Calculated properties

surface reaction IrO(CH2CHCH2)_ads → Ir(CH2CHCH2)_ads + O_ads on single-crystal Ir(111) / harmonic transition-state theory on optB88-vdW//rev-vdW-DF2 (remark: the same calculation in rev-vdW-DF2 missed its lab check on barriers) / decadic logarithm of the forward rate coefficient in s⁻¹ at 200 °C: 8.8 / decadic logarithm of the forward rate coefficient in s⁻¹ at 300 °C: 9.6 / decadic logarithm of the forward rate coefficient in s⁻¹ at 400 °C: 10.1 / log₁₀(k_−1/s⁻¹), reverse step, per site with θ = 1 for each reacting adsorbate, T = 300 °C: 7.7
elementary step (CH3)3CN* → CH3C(CH2)(CH3)N* + H* on β-Mo2N(001) (Mo/N termination) / harmonic transition-state theory on optB88-vdW//rev-vdW-DF2 (remark: the same calculation in rev-vdW-DF2 missed its lab check on barriers) / decadic logarithm of the forward rate coefficient in s⁻¹ at 200 °C: 4.7 / decadic logarithm of the forward rate coefficient in s⁻¹ at 300 °C: 6.1 / decadic logarithm of the forward rate coefficient in s⁻¹ at 400 °C: 7.1 / log₁₀(k_−1/s⁻¹), reverse step, per site with θ = 1 for each reacting adsorbate, T = 300 °C: 5.4
reaction CO* → C* + O* on Al-terminated θ-CuAl2(001) / harmonic transition-state theory on rev-vdW-DF2 (remark: this method missed its lab check on barriers) / decadic logarithm of the forward rate coefficient in s⁻¹ at 200 °C: 9.3 / decadic logarithm of the forward rate coefficient in s⁻¹ at 300 °C: 9.9 / decadic logarithm of the forward rate coefficient in s⁻¹ at 400 °C: 10.4 / log₁₀(k_−1/s⁻¹), reverse step, per site with θ = 1 for each reacting adsorbate, T = 300 °C: -8.5 / log10 of the reactive sticking coefficient at 300 °C: -0.3
AlF3(a) → AlF2(a) + F(a) on IrAl(110)-Al/Ir / harmonic transition-state theory on r²SCAN+rVV10//rev-vdW-DF2 (remark: the same calculation in rev-vdW-DF2 missed its lab check on barriers) / decadic logarithm of the forward rate coefficient in s⁻¹ at 200 °C: 4.1 / decadic logarithm of the forward rate coefficient in s⁻¹ at 300 °C: 5.7 / decadic logarithm of the forward rate coefficient in s⁻¹ at 400 °C: 6.8 / log₁₀(k_−1/s⁻¹), reverse step, per site with θ = 1 for each reacting adsorbate, T = 300 °C: 11.6 / log10 of the reactive sticking coefficient at 300 °C: 0.0
reaction N(CH3)2* + HI* → HN(CH3)2* + I* on Mo(110) / harmonic transition-state theory on optB88-vdW//rev-vdW-DF2 (remark: the same calculation in rev-vdW-DF2 missed its lab check on barriers; probably too high; no saddle, as the path falls straight to the products) / log10(kf/s⁻¹) at 200 °C, per site at unit coverages: 6.8 / log10(kf/s⁻¹) at 300 °C, per site at unit coverages: 8.0 / log10(kf/s⁻¹) at 400 °C, per site at unit coverages: 8.8 / log₁₀(k_−1/s⁻¹), reverse step, per site with θ = 1 for each reacting adsorbate, T = 300 °C: -5.3
surface step Ru(OH)* + H* → Ru* + H2O* on a Ru(0001) surface / harmonic transition-state theory on r²SCAN+rVV10//rev-vdW-DF2 (remark: the same calculation in rev-vdW-DF2 missed its lab check on barriers; the saddle is only one stage's, and another may be higher; DFT didn't follow the whole path) / log10(kf/s⁻¹) at 200 °C, per site at unit coverages: -5.1 / log10(kf/s⁻¹) at 300 °C, per site at unit coverages: -1.9 / log10(kf/s⁻¹) at 400 °C, per site at unit coverages: 0.4 / log₁₀(k_−1/s⁻¹), reverse step, per site with θ = 1 for each reacting adsorbate, T = 300 °C: 7.0
elementary step HCl* + O* → OH* + Cl* on CoAl(110) with mixed Al/Co termination / harmonic transition-state theory on rev-vdW-DF2 (remark: this method missed its lab check on barriers) / log10(kf/s⁻¹) at 200 °C, per site at unit coverages: 11.9 / log10(kf/s⁻¹) at 300 °C, per site at unit coverages: 11.9 / log10(kf/s⁻¹) at 400 °C, per site at unit coverages: 11.9 / log₁₀(k_−1/s⁻¹), reverse step, per site with θ = 1 for each reacting adsorbate, T = 300 °C: 2.3
the reaction cyclo[CH(SiH)CHCHCHCH]* → (Cp)* + SiH* on Si-terminated C49-TiSi2(021) (axes a < c < b) / harmonic transition-state theory on r²SCAN+rVV10//rev-vdW-DF2 (remark: the same calculation in rev-vdW-DF2 missed its lab check on barriers) / decadic logarithm of the forward rate coefficient in s⁻¹ at 200 °C: 7.0 / decadic logarithm of the forward rate coefficient in s⁻¹ at 300 °C: 8.3 / decadic logarithm of the forward rate coefficient in s⁻¹ at 400 °C: 9.2 / log₁₀(k_−1/s⁻¹), reverse step, per site with θ = 1 for each reacting adsorbate, T = 300 °C: 8.0
elementary step *Ti(NH2)I4 → *Ti(HI)(NH)I3 on the N/Ti-terminated (100) surface of TiN / harmonic transition-state theory on RPBE//rev-vdW-DF2 (remark: further bonds break past the saddle) / decadic logarithm of the forward rate coefficient in s⁻¹ at 200 °C: 2.3 / decadic logarithm of the forward rate coefficient in s⁻¹ at 300 °C: 4.1 / decadic logarithm of the forward rate coefficient in s⁻¹ at 400 °C: 5.5 / log10 of the reverse rate coefficient in s⁻¹ at 300 °C: 10.0
the reaction chain-C6* → CCCC* + C2* on Si-terminated TaSi2(10-12), chain-C6: a chain of bare carbon atoms / harmonic transition-state theory on rev-vdW-DF2 (remark: this method missed its lab check on barriers) / decadic logarithm of the forward rate coefficient in s⁻¹ at 200 °C: -0.2 / decadic logarithm of the forward rate coefficient in s⁻¹ at 300 °C: 2.2 / decadic logarithm of the forward rate coefficient in s⁻¹ at 400 °C: 4.0 / log₁₀(k_−1/s⁻¹), reverse step, per site with θ = 1 for each reacting adsorbate, T = 300 °C: 2.5
the reaction CoH(PF3)2* → CoH(PF3)* + PF3* on Co(0001) / harmonic transition-state theory on optB88-vdW//rev-vdW-DF2 (remark: the same calculation in rev-vdW-DF2 missed its lab check on barriers; an earlier saddle may be higher; the saddle is mainly another motion than the bond's breaking) / decadic logarithm of the forward rate coefficient in s⁻¹ at 200 °C: 8.9 / decadic logarithm of the forward rate coefficient in s⁻¹ at 300 °C: 9.6 / decadic logarithm of the forward rate coefficient in s⁻¹ at 400 °C: 10.2
SiHI(ads) → SiH(ads) + I(ads) on Si-terminated PtSi(011) (axes b < a < c) / harmonic transition-state theory on optB88-vdW//rev-vdW-DF2 (remark: the same calculation in rev-vdW-DF2 missed its lab check on barriers) / decadic logarithm of the forward rate coefficient in s⁻¹ at 200 °C: 10.3 / decadic logarithm of the forward rate coefficient in s⁻¹ at 300 °C: 10.7 / decadic logarithm of the forward rate coefficient in s⁻¹ at 400 °C: 11.0 / log₁₀(k_−1/s⁻¹), reverse step, per site with θ = 1 for each reacting adsorbate, T = 300 °C: 7.5
decomposition of HfNI* to HfN* and I* on the Hf/N-terminated (100) surface of HfN / harmonic transition-state theory on r²SCAN+rVV10//rev-vdW-DF2 (remark: the same calculation in rev-vdW-DF2 missed its lab check on barriers; the program warned about an electronic state; the saddle has no imaginary mode on a rigid slab; the saddle is mainly another motion than the bond's breaking) / decadic logarithm of the forward rate coefficient in s⁻¹ at 200 °C: 6.5 / decadic logarithm of the forward rate coefficient in s⁻¹ at 300 °C: 7.6 / decadic logarithm of the forward rate coefficient in s⁻¹ at 400 °C: 8.3 / log₁₀(k_−1/s⁻¹), reverse step, per site with θ = 1 for each reacting adsorbate, T = 300 °C: 10.5
Al(N(CH3)2)(Me-amd)* → Al(Me-amd)* + N(CH3)2* on the Al/Rh-terminated RhAl(110) surface, Me-amd: N,N'-dimethylacetamidinate / harmonic transition-state theory on rev-vdW-DF2 (remark: this method missed its lab check on barriers) / decadic logarithm of the forward rate coefficient in s⁻¹ at 200 °C: 4.5 / decadic logarithm of the forward rate coefficient in s⁻¹ at 300 °C: 6.0 / decadic logarithm of the forward rate coefficient in s⁻¹ at 400 °C: 7.1 / log₁₀(k_−1/s⁻¹), reverse step, per site with θ = 1 for each reacting adsorbate, T = 300 °C: 8.9
surface decomposition of AlFI2* to AlFI* + I* on the Al termination of Al3Ta(110) / harmonic transition-state theory on rev-vdW-DF2 (remark: this method missed its lab check on barriers) / decadic logarithm of the forward rate coefficient in s⁻¹ at 200 °C: 7.6 / decadic logarithm of the forward rate coefficient in s⁻¹ at 300 °C: 8.4 / decadic logarithm of the forward rate coefficient in s⁻¹ at 400 °C: 9.1 / log₁₀(k_−1/s⁻¹), reverse step, per site with θ = 1 for each reacting adsorbate, T = 300 °C: 12.3 / log10 of the reactive sticking coefficient at 300 °C: 0.0
chlorine transfer from adsorbed TaNCl3 to the N-terminated ε-TaN(10-11) surface to form adsorbed TaNCl2 / harmonic transition-state theory on optB88-vdW//rev-vdW-DF2 (remark: the same calculation in rev-vdW-DF2 missed its lab check on barriers) / decadic logarithm of the forward rate coefficient in s⁻¹ at 200 °C: 12.2 / decadic logarithm of the forward rate coefficient in s⁻¹ at 300 °C: 12.2 / decadic logarithm of the forward rate coefficient in s⁻¹ at 400 °C: 12.2 / log₁₀(k_−1/s⁻¹), reverse step, per site with θ = 1 for each reacting adsorbate, T = 300 °C: 6.0
the reaction H2O* + F* → HF* + OH* on Si-terminated tetragonal WSi2(112) / harmonic transition-state theory on r²SCAN+rVV10//rev-vdW-DF2 (remark: the same calculation in rev-vdW-DF2 missed its lab check on barriers; the surface itself rearranges) / log10(kf/s⁻¹) at 200 °C, per site at unit coverages: 4.8 / log10(kf/s⁻¹) at 300 °C, per site at unit coverages: 5.9 / log10(kf/s⁻¹) at 400 °C, per site at unit coverages: 6.7 / log₁₀(k_−1/s⁻¹), reverse step, per site with θ = 1 for each reacting adsorbate, T = 300 °C: 10.7
the reaction cyclo[CH2CH2CH2CH2CH2]* → cyclo[CH2CH2CH2CH2CH]* + H* on Si-terminated hexagonal MoSi2(10-11) / harmonic transition-state theory on r²SCAN+rVV10//rev-vdW-DF2 (remark: the same calculation in rev-vdW-DF2 missed its lab check on barriers; the barrier may be too low, as DFT didn't follow the whole path) / decadic logarithm of the forward rate coefficient in s⁻¹ at 200 °C: -1.8 / decadic logarithm of the forward rate coefficient in s⁻¹ at 300 °C: 0.5 / decadic logarithm of the forward rate coefficient in s⁻¹ at 400 °C: 2.2 / log₁₀(k_−1/s⁻¹), reverse step, per site with θ = 1 for each reacting adsorbate, T = 300 °C: -3.6 / log10 of the reactive sticking coefficient at 300 °C: -11.8
surface step Al(CH3)2* + TiCl4* → Al(CH3)2Cl* + TiCl3* on the aluminum-terminated (110) face of Al3Ti / harmonic transition-state theory on r²SCAN+rVV10//rev-vdW-DF2 (remark: the same calculation in rev-vdW-DF2 missed its lab check on barriers; may include the slab's own magnetism; further bonds break past the saddle) / log10(kf/s⁻¹) at 200 °C, per site at unit coverages: 7.3 / log10(kf/s⁻¹) at 300 °C, per site at unit coverages: 8.3 / log10(kf/s⁻¹) at 400 °C, per site at unit coverages: 8.9
*H2O + *F → *HF + *OH on W(110) / harmonic transition-state theory on optB88-vdW//rev-vdW-DF2 (remark: the same calculation in rev-vdW-DF2 missed its lab check on barriers; a lower minimum lies just before the saddle) / log10(kf/s⁻¹) at 200 °C, per site at unit coverages: 7.9 / log10(kf/s⁻¹) at 300 °C, per site at unit coverages: 8.7 / log10(kf/s⁻¹) at 400 °C, per site at unit coverages: 9.3
elementary step CH3C(N)NCO* + * → CH3CN* + NCO* on Cu(111) / harmonic transition-state theory on RPBE//rev-vdW-DF2 / decadic logarithm of the forward rate coefficient in s⁻¹ at 200 °C: 7.1 / decadic logarithm of the forward rate coefficient in s⁻¹ at 300 °C: 8.2 / decadic logarithm of the forward rate coefficient in s⁻¹ at 400 °C: 9.0 / log₁₀(k_−1/s⁻¹), reverse step, per site with θ = 1 for each reacting adsorbate, T = 300 °C: 4.2
the reaction Rh(Me-amd)* → Rh* + Me-amd* on Si-terminated MnP-type RhSi(011) (axes b < a < c), Me-amd: N,N'-dimethylacetamidinate / harmonic transition-state theory on rev-vdW-DF2 (remark: this method missed its lab check on barriers) / decadic logarithm of the forward rate coefficient in s⁻¹ at 200 °C: 5.0 / decadic logarithm of the forward rate coefficient in s⁻¹ at 300 °C: 6.3 / decadic logarithm of the forward rate coefficient in s⁻¹ at 400 °C: 7.2 / log₁₀(k_−1/s⁻¹), reverse step, per site with θ = 1 for each reacting adsorbate, T = 300 °C: 9.2
surface reaction BCl2_ads → BCl_ads + Cl_ads on single-crystal Rh(211) / harmonic transition-state theory on r²SCAN+rVV10//rev-vdW-DF2 (remark: the same calculation in rev-vdW-DF2 missed its lab check on barriers; the slab's lower magnetic state isn't used) / decadic logarithm of the forward rate coefficient in s⁻¹ at 200 °C: 12.6 / decadic logarithm of the forward rate coefficient in s⁻¹ at 300 °C: 12.6 / decadic logarithm of the forward rate coefficient in s⁻¹ at 400 °C: 12.6 / log₁₀(k_−1/s⁻¹), reverse step, per site with θ = 1 for each reacting adsorbate, T = 300 °C: 0.5
the reaction BO* → B* + O* on Ni-terminated δ-Ni2Si(100) (axes b < a < c) / harmonic transition-state theory on rev-vdW-DF2 (remark: this method missed its lab check on barriers) / decadic logarithm of the forward rate coefficient in s⁻¹ at 200 °C: -9.3 / decadic logarithm of the forward rate coefficient in s⁻¹ at 300 °C: -5.5 / decadic logarithm of the forward rate coefficient in s⁻¹ at 400 °C: -2.9 / log₁₀(k_−1/s⁻¹), reverse step, per site with θ = 1 for each reacting adsorbate, T = 300 °C: 7.4
the reaction AlH* → Al* + H* on Al-terminated RuAl(100) / harmonic transition-state theory on RPBE//rev-vdW-DF2 / decadic logarithm of the forward rate coefficient in s⁻¹ at 200 °C: 5.2 / decadic logarithm of the forward rate coefficient in s⁻¹ at 300 °C: 6.5 / decadic logarithm of the forward rate coefficient in s⁻¹ at 400 °C: 7.5 / log₁₀(k_−1/s⁻¹), reverse step, per site with θ = 1 for each reacting adsorbate, T = 300 °C: 8.7
SiClF(a) → SiCl(a) + F(a) on CoSi(100)-Co/Si / harmonic transition-state theory on RPBE//rev-vdW-DF2 / decadic logarithm of the forward rate coefficient in s⁻¹ at 200 °C: 6.6 / decadic logarithm of the forward rate coefficient in s⁻¹ at 300 °C: 7.7 / decadic logarithm of the forward rate coefficient in s⁻¹ at 400 °C: 8.5 / log₁₀(k_−1/s⁻¹), reverse step, per site with θ = 1 for each reacting adsorbate, T = 300 °C: 9.3
reaction Mo(CH3C(CH2)(CH3)N)((CH3)3CN)* → Mo((CH3)3CN)* + CH3C(CH2)(CH3)N* on Si-terminated Mo3Si(110) / harmonic transition-state theory on RPBE//rev-vdW-DF2 / decadic logarithm of the forward rate coefficient in s⁻¹ at 200 °C: 3.5 / decadic logarithm of the forward rate coefficient in s⁻¹ at 300 °C: 5.3 / decadic logarithm of the forward rate coefficient in s⁻¹ at 400 °C: 6.5 / log₁₀(k_−1/s⁻¹), reverse step, per site with θ = 1 for each reacting adsorbate, T = 300 °C: 7.7
surface decomposition of SiCl3CH3* to SiCl2CH3* + Cl* on the Si termination of CoSi2(111) / harmonic transition-state theory on RPBE//rev-vdW-DF2 (remark: the reactant is unbound in this method, so this means little) / decadic logarithm of the forward rate coefficient in s⁻¹ at 200 °C: -2.7 / decadic logarithm of the forward rate coefficient in s⁻¹ at 300 °C: -0.2 / decadic logarithm of the forward rate coefficient in s⁻¹ at 400 °C: 1.7
surface reaction TiCl4* → TiCl3* + Cl* on the Al-terminated γ-TiAl(110) surface / harmonic transition-state theory on RPBE//rev-vdW-DF2 / decadic logarithm of the forward rate coefficient in s⁻¹ at 200 °C: 8.5 / decadic logarithm of the forward rate coefficient in s⁻¹ at 300 °C: 9.4 / decadic logarithm of the forward rate coefficient in s⁻¹ at 400 °C: 10.0 / log10 of the reactive sticking coefficient at 300 °C: 0.0
reaction Ti(CH3NCH2)(N(CH3)2)3* → Ti(N(CH3)2)3* + CH3NCH2* on Si-terminated TiSi(210) (axes b < c < a) / harmonic transition-state theory on r²SCAN+rVV10//rev-vdW-DF2 (remark: the same calculation in rev-vdW-DF2 missed its lab check on barriers; the barrier may be too low, as DFT didn't follow the whole path) / decadic logarithm of the forward rate coefficient in s⁻¹ at 200 °C: 7.6 / decadic logarithm of the forward rate coefficient in s⁻¹ at 300 °C: 8.8 / decadic logarithm of the forward rate coefficient in s⁻¹ at 400 °C: 9.7 / log₁₀(k_−1/s⁻¹), reverse step, per site with θ = 1 for each reacting adsorbate, T = 300 °C: 0.9